First-principles data

Compound; Symmetry; Theory; Shear modulus [GPa]; Young's modulus [GPa]
Cu2ZrSn; P63/mmc; PBEsol; 53; 141